DFT results

compound  symmetry  case  functional  remark  result
LiBH4  Ama2  Zn-for-B substitution, substitution level 1/8  GGA-PBEsol  -  ⟨d_NN⟩ (dopant site, 4-fold coordination) 1.619 Å
Zn2SiO4 phase II  -  Nb-for-Si substitution, substitution level 1/4  r²SCAN  doubtful: a missing or small moment may come from starting with too little spin, or none  ⟨d_NN⟩ (dopant site, 4-fold coordination) 1.871 Å
CsRbBi2S4  C2  Ge substituting for Bi (site 2 of 2), 25% Ge  r²SCAN  -  ⟨d_NN⟩ (dopant site, 4-fold coordination) 2.234 Å; volumetric strain based on volume per atom -4.671 %
Cd4Al6O12Te  I-43m  Hg substituting for Al, 1 in 12  r²SCAN  -  ⟨d_NN⟩ (dopant site, 4-fold coordination) 2.116 Å; volumetric strain based on volume per atom 1.292 %
In2GaAl3Sb6  P1  Ge substituting for Al (site 1 of 2), 1 in 9  r²SCAN  doubtful: the k-mesh, or the interpolation on it, may be too coarse  ⟨d_NN⟩ (dopant site, 4-fold coordination) 2.723 Å
In6N2P3As  P3m1  O-for-N substitution (site 2 of 2), substitution level 1/8  r²SCAN  doubtful: a label or description may not fit the structure that was computed  ⟨d_NN⟩ (dopant site, 4-fold coordination) 2.523 Å
InN  F-43m  Pt-for-In substitution, substitution level 1/27  r²SCAN  doubtful: the run may have ended in a false, metastable or unconverged electronic or spin state  ⟨d_NN⟩ (dopant site, 4-fold coordination) 2.092 Å; volumetric strain based on volume per atom -0.234 %
La2Cu2O5  Pbam  Zn substituting for Cu, 1 in 8  r²SCAN  doubtful: the result may have an error that comes from the set-up or the analysis  ⟨d_NN⟩ (dopant site, 4-fold coordination) 1.991 Å